| Compound | Space group | Functional | Result |
|---|---|---|---|
| K₃Tl₂AgCl₆ | C2/m, monoclinic | r2SCAN+rVV10 | average Bader volume of K 21.0 Å³; average Bader volume of Tl 31.6 Å³; average Bader volume of Ag 21.6 Å³; average Bader volume of Cl 33.6 Å³ |
| Tl₆IBr₃F₂ | C2/m, monoclinic | r2SCAN+rVV10 | Br 4p PDOS per atom integrated over occupied states 5.3; occupied Br 4p band centre relative to the VBM -1.82 eV; F 2p PDOS per atom integrated over occupied states 5.6; occupied F 2p band centre relative to the VBM -3.18 eV |
| RbInS₂ | I4/mcm, tetragonal | r2SCAN+rVV10 | EFG tensor eigenvalue Vzz for Rb 5.21 ×10²¹ V/m²; asymmetry parameter η of the Rb EFG tensor 0.00; abs(CQ) for Rb 16.8 MHz; highest nuclear quadrupole resonance frequency of rubidium 8.42 MHz; EFG tensor eigenvalue Vzz for In -6.66 ×10²¹ V/m²; asymmetry parameter η of the In EFG tensor 0.00 |
| Au₂InBi₂ | P6₃/mmc, hexagonal | r2SCAN+rVV10 | width of the energy range where the principal components of Re ε differ in sign 0.00 eV; avg. Im ε_inter for λ from 800 to 2500 nm 48 |
| La₂ScAlS₆ | P2₁/c, monoclinic | DFT-r2SCAN | abs(CQ) for Sc 9.36 MHz; highest nuclear quadrupole resonance frequency of scandium 1.99 MHz; EFG tensor eigenvalue Vzz for Al 1.17 ×10²¹ V/m²; asymmetry parameter η of the Al EFG tensor 0.29; abs(CQ) for Al 4.15 MHz; highest nuclear quadrupole resonance frequency of aluminum 1.22 MHz |
| Nb₂Zn₃Al | R3̄m, rhombohedral | DFT-r2SCAN | heat of formation -0.3 eV per atom |
| Ba₂Au₇Sb | P4̄m2, tetragonal | DFT-r2SCAN | average Bader volume of Ba 25.9 Å³; average Bader volume of Au 24.4 Å³; average Bader volume of Sb 25.5 Å³ |
| Na₂Ag₂HfTe₄ | C2/m, monoclinic | r2SCAN+rVV10 | L* value 67; a* value -2; colour coordinate b* 9; CIELAB chroma 9 |